First-principles data

- rhombohedral Zn₃InAlSe₆ in R3: ensemble Monte Carlo (on r2SCAN's valleys corrected by HSE06) average electron velocity over the first 50 nm at 20 kV/cm 0.76 10⁷ cm/s, electron drift velocity at 20 kV/cm 0.915 10⁷ cm/s
- cubic NiP₃ in Im3̄: r2SCAN r2SCAN pairing gap variation over the Fermi surface, with spin-orbit correction if any 35 %, intrinsic London penetration depth 91 nm, r2SCAN superconducting coherence length in the clean limit, including any spin-orbit correction 53 nm, λ⟨ω²⟩ (r2SCAN, with any SOC correction) 883 meV², Allen-Dynes logarithmic average frequency ω_ln (r2SCAN, any SOC correction included) 34.8 meV